First-principles data

When Ag2PdO3 (P63cm) is calculated with DFT-r2SCAN, the calculated energy band gap is 0.41 eV.
We ran DFT-r2SCAN on AgAlCd<sub>2</sub>Te<sub>4</sub> (#82) and found that its calculated energy band gap is 1.26 eV.